{"formula": "BaU2Te5", "sg": "I4/mcm", "xc": "r2SCAN+rVV10", "net moment [μB per atom]": 0.00}